{"formula": "GaN", "case": "complex formed by Li on the Ga site and Zn on the Ga site, charge -1, spin 1, about Cs symmetry, nucleus: Li with 4 N at 1.94 to 2.28 Å, part of the defect, 2.28 Å from the atom with the most spin", "xc": "DFT-HSE06", "isotropic HFCC of ⁷Li [MHz]": -1.32, "lithium-7 axial hyperfine parameter (A∥ − a_iso)/2 [MHz]": -1.70, "nuclear quadrupole coupling constant of lithium-7 [MHz]": 0.35, "η": 0.59, "atomic spin population (Voronoi partitioning) [electrons]": 0.067, "p-orbital spin population in the atom's PAW sphere [electrons]": 0.007}